First-principles data

TaGe (space group P213) by HSE06 => D(E) averaged from about 0.2 eV below to about 0.2 eV above E$_{F}$ 0.250 states/eV per atom